Calculated properties

Within transition-state theory on RPBE with r2SCAN+rVV10's prefactor, a single Au adatom at a densely packed step edge of Al(100) (remark: the same calculation in r2SCAN+rVV10 missed its lab check on barriers; the prefactor is assumed, and may be tenfold off) is found to have a single-path rate of adatom descent at the step via atomic exchange at 25 °C of 57 s⁻¹, a single-path rate of adatom descent at the step via atomic exchange at 100 °C of 8000 s⁻¹, a single-path rate of adatom descent at the step via atomic exchange at 250 °C of 2.2e+06 s⁻¹ and a single-path rate of adatom descent at the step via atomic exchange at 400 °C of 5e+07 s⁻¹.